{"compound": "substrate-free ZrO2 film 7 cation layers thick, cut parallel to the (112) plane of the tetragonal P42/nmc crystal", "system": "hkl relative to a 3.6 Å × 3.6 Å × 5.2 Å cell, unpassivated", "method": "HSE06 on r2SCAN+rVV10 geometries", "remark": "not checked against measurements; the k-mesh can miss a band edge", "mean IE of the two faces [eV]": 6.97, "electron affinity averaged over both surfaces [eV]": 2.18, "calculated bandgap energy (counting any surface states) [eV]": 4.8}
{"compound": "freestanding Hf0.5Zr0.5O2 membrane with (011) faces and 4 cation layers, derived from the polar oIII polymorph (Pca2_1)", "system": "Ps along c, interleaved Hf and Zr atomic layers, nothing adsorbed", "method": "HSE06 on r2SCAN+rVV10 geometries", "remark": "not checked against measurements; it may have no barrier to the lower form; only metastable; the k-mesh can miss a band edge", "ionization energy at the positive polar face [eV]": 6.47, "ionization potential (IP) of the negative polar face [eV]": 7.01, "EA of the positively polarized surface [eV]": 1.53, "depth of the conduction band minimum below the vacuum level of the negative polar face [eV]": 2.07, "calculated bandgap energy (counting any surface states) [eV]": 5.0}